First-principles data

As4In2Sr3 (C2/m), neutral vacancy on the Sr sublattice (5-fold site), 27-atom cell by HSE06 hybrid DFT (remark: doubtful) => net spin moment of the cell 0.251 μB, largest spin moment on one atom 0.137 μB
Al5As8GaIn2 (Pm), Ge atom occupying an Al lattice site (site 5 of 5), 1 in 10 by r2SCAN meta-GGA => lattice constant a 7.081 Å, lattice constant b 4.122 Å, lattice constant c 13.53 Å, mean distance from the doped site to its 4 nearest neighbours 2.506 Å, change in volume per atom 0.724 %
BaZn2Si2 (I4/mmm), (100) surface, 6.7 Å film by BEEF-vdW => surface energy 0.82 J/m²
AlB2-type CrB2 (P6/mmm) by r2SCAN meta-GGA => lattice constant a 2.981 Å, lattice constant c 3.056 Å [observed: a = 2.969, c = 3.066 Å (θ, AlB2 type)]
Fe5Si3 (P63/mcm), Nb substituting for Fe (8-fold site), 1 in 20 by MACE-MPA-0 (machine-learned potential) => substitution energy 1.52 eV
S3Sc8Se3Sn2 (C2/m) by DFT-LDA (remark: doubtful: it includes the strain energy of another functional's geometry) => formation energy -1.61 eV per atom
O4SiZn2-V, Pb atom occupying a Zn lattice site (site 3 of 3), 1 in 8 by HSE06 hybrid DFT => lattice constant a 5.843 Å, lattice constant b 11.78 Å, lattice constant c 8.574 Å, mean distance from the doped site to its 6 nearest neighbours 2.405 Å, change in volume per atom 6.023 %
AgBaSbSr (F-43m), neutral vacancy on the Ba sublattice, 32-atom cell by GGA-PBEsol => calculated gap between filled and empty levels 0.000 eV
stannite Cu2HgSnTe4, Mo atom occupying a Hg lattice site, 1 in 4 by HISS (remark: doubtful: the moment doesn't fit the electron count, so bands are partly filled on this k-mesh) => calculated gap between filled and empty levels 0.000 eV, net spin moment of the cell 2.25 μB, largest spin moment on one atom 2.078 μB
FGaS (Pnnm), freestanding sheet, 2 layers by HSE06+BSE => binding energy of the lowest direct exciton 0.850 eV, energy of the lowest bright exciton 4.172 eV
CuLaO3 (Pbcm) by HISS => calculated band gap 3.05 eV
GaInNb2O8 (P2) by OFR2 => energy of mixing from InNbO4 and GaNbO4 in the P2/c structure 13.72 meV/atom
Cr4Mo3 (I4/mmm) by DFT-LDA (remark: doubtful: it includes the strain energy of another functional's geometry) => formation energy 0.12 eV per atom
Ge2NpPd2 (I4/mmm) by r2SCAN meta-GGA => density of states within about 0.2 eV of the Fermi level 0.772 states/eV per atom, spin polarisation near the Fermi level 8.31 %, largest spin moment on one atom 3.833 μB
BrCl4InK4 (Cm) by r²SCAN+D3(BJ) => hole mass (harmonic mean over directions) 0.999 m_e
Al3AsSb2 (Cmcm) by MACE-MPA-0 (machine-learned potential) => shear modulus (Hill average) 19.97 GPa, Young's modulus (Hill average) 53.68 GPa, highest zone-centre vibration of the computed cell 253.7 cm⁻¹, energy of mixing from AlAs and AlSb in the P63/mmc structure 11.38 meV/atom, Poisson's ratio (Hill average) 0.344, longitudinal speed of sound in a polycrystal 4.063 km/s
TaSnS3Se (P3m1), Cl substituting for S (site 2 of 3), 1 in 12 by DFT-LDA => density of states within about 0.4 eV of the Fermi level 0.421 states/eV per atom
(11-20) CuGaTe2 surface (P3m1), 8.5 Å film by HSE06 hybrid DFT => calculated smallest direct gap 1.244 eV [observed: bulk CuGaTe2 (chalcopyrite, I-42d): band gap = 1.18 eV]
(001) Nb5Se4 surface (I4/m), 6.8 Å film by DFT-LDA (remark: doubtful: it includes the strain energy of another functional's geometry) => surface energy 1.64 J/m²
Cd3SnTe4 (Pm-3m) by LAK => density of states within about 0.4 eV of the Fermi level 0.180 states/eV per atom, energy of mixing from SnTe and CdTe in the Fm-3m structure -8.407 meV/atom
ordered MoS0.5Se1.5 (Pmm2), neutral vacancy on the S sublattice, 48-atom cell by HSE06 hybrid DFT => calculated widest gap near the Fermi level 0.911 eV, calculated gap between filled and empty levels 0.911 eV
(11-20) Hg2S3TeZn2 surface (P3m1), 4.0 Å film by HSE06 hybrid DFT => electron affinity 3.34 eV
C3Ta2Ti2 (C2/m) by rMS-RPBEl => density of states within about 0.2 eV of the Fermi level 0.307 states/eV per atom
(001) cotunnite Cl2Pb surface, 19.9 Å film by DFT-LDA (remark: doubtful: it includes the strain energy of another functional's geometry) => surface energy 0.43 J/m²
(110) CaHf2N4Sc surface (Imma), 6.9 Å film by r2SCAN meta-GGA => density of states within about 0.2 eV of the Fermi level 0.220 states/eV per atom
BiSb2Sc6Se3 (C2/m) by PET-MAD-S 1.6 (machine-learned potential) => shear modulus (Hill average) 41.85 GPa, Young's modulus (Hill average) 103.9 GPa, highest zone-centre vibration of the computed cell 220.6 cm⁻¹, energy of mixing from Sc2BiSe and Sc2SbSe in the R-3m structure 4.615 meV/atom, Poisson's ratio (Hill average) 0.241, longitudinal speed of sound in a polycrystal 4.619 km/s
Pb2S7SeSn4Zn2 (P1) by sX-LDA => calculated band gap 0.95 eV
MoSTe (Pmmn), freestanding sheet, 2 layers by sX-LDA => calculated smallest direct gap 1.338 eV
BaBiHMg (P4/nmm) by GGA-PBEsol => formation energy -0.67 eV per atom
InSn3Se4 (P4/mmm) by PET-OMat-S (machine-learned potential) => bulk modulus 46 GPa
CuGaO6Sn2 (R3) by r2SCAN meta-GGA => lattice constant a 5.322 Å, lattice constant c 13.89 Å
NbMoO4 (I-4m2), (100) surface, 7.9 Å film by HSE12s+SOC (remark: doubtful: it includes the strain energy of another functional's geometry) => surface energy 1.27 J/m²